First-principles data

DFT-PBEsol gives the Ti-decorated coherent Rh(111)/Ru(0001) interface (Γ = 1/0.75 atoms/nm², 1:1 interface supercell, twisted by 0°, Ru lattice strained -0.6% and -0.6%) (remark: not checked against measurements; an idealized interface, with no sites tried inside the Ru) a segregation energy at the most stable site, relative to a substitutional site in bulk Rh (negative = favorable segregation) of 0.12 eV. DFT (r2SCAN) gives Co at the Rh(111)/Ti(0001) coincidence interface (Γ = 1/1.00 atoms/nm², 16:13 interface supercell, twisted by 13.9°, Ti lattice strained 1.6% and 1.6%) (remark: not checked against measurements; an idealized interface, with no sites tried inside the Ti; a lower structure may exist) a segregation energy at the most stable site, relative to a substitutional site in bulk Rh (negative = favorable segregation) of -0.03 eV. DFT (r2SCAN) predicts that Zr solute atom in the Σ7 (321)/[-111] symmetric tilt GB in face-centred cubic Rh (most compressed Rh substitutional site, solute coverage 1/0.81 nm⁻²) (remark: this method missed its lab check) has an E_seg relative to a substitutional site in bulk Rh (negative if bound) of 0.11 eV. DFT (r2SCAN) gives interfacial Cr in the Rh(111)/Si3N4(0001) coincidence interface (beta polymorph of Si3N4) (Rh replaced by a solute atom 0.9 Å from the interface, coverage one solute per 1.56 nm², 25 and 3 surface cells matched, relative rotation 30°, Si3N4 strained 2% and 2%) (remark: not checked against measurements; an idealized interface, with no sites tried inside the Si3N4) an E_seg relative to a substitutional site in bulk Rh (negative if bound) of -0.39 eV.